| Formula | Space group | Case | lab value | Functional | Remark | Result |
|---|---|---|---|---|---|---|
| lead metastannate | R3m, rhombohedral | - | - | DFT-PBEsol | without LO-TO splitting | highest zone-center phonon 638 cm-1 |
| Mg3Y3PdSi2 | P-62m, hexagonal | - | - | DFT-PBEsol | without LO-TO splitting | highest zone-center phonon 311 cm-1 |
| Ga4AlAs5 | I-4 | - | Al0.2Ga0.8As (alloy, F-43m): band gap 1.76 eV (film, low temperature, -400 mV bias, photocurrent onset) | hybrid DFT (HSE06) | - | calculated band gap 1.67 eV |
| barium disilicide | P6/mmm, hexagonal | - | - | vdW-DF-C09 | - | density of states within about 0.2 eV of the Fermi level 0.611 states/eV per atom; mean Fermi velocity 5.416 10⁵ m/s; energy relative to the P-3m1 structure 30.79 meV/atom |
| Ta2NbC2Si | I4mm, tetragonal | - | - | rev-vdW-DF2 | - | density of states within about 0.2 eV of the Fermi level 0.249 states/eV per atom |
| ScZr2MgN | P4/mmm | +1.6% biaxial strain in the (001) plane | - | DFT-PBEsol | - | lowest optical phonon at the zone centre (negative if imaginary) 177.5 cm⁻¹ |
| CaFeO2 | P4/mmm, tetragonal | in the CaCuO2 lattice | - | MACE-MPA-0 (machine-learned potential) | without LO-TO splitting | highest zone-center phonon 528 cm-1 |
| Ba4Bi3SbO10 | P1, triclinic | - | - | DFT (r2SCAN) | - | formation energy -2.13 eV/atom |